r2SCAN meta-GGA predicts that substitutional Si on the Ru site at the Σ5(310)[001] symmetric tilt grain boundary of CsCl-type RuAl (1.18 solute atoms per nm²) (remark: not checked against measurements) has a lowest segregation energy relative to the same kind of site in bulk RuAl (negative if bound) of -1.66 eV.